First-principles data

Within r2SCAN, Pt2Ni5Nb in Pbam, #55 is found to have a net magnetic moment of 0.25 μB per atom. Within r2SCAN, HfRh5Zn2 in I4/mmm is found to have a bulk modulus of 215 GPa. Within r2SCAN, In2MnTi6 in P-62m, #189 is found to have a mean Bader charge (Ti) of 0.87 e, a mean Bader charge (Mn) of -2.22 e and a mean Bader charge (In) of -1.49 e. quadruple perovskite Mn4Cu3PrO12 was studied in r²SCAN+U, where its site moments without 4f moments (Cu) equals -0.65 μB, its site moments without 4f moments (Mn) equals 2.90 μB and its site moments without 4f moments (O) equals -0.10 μB.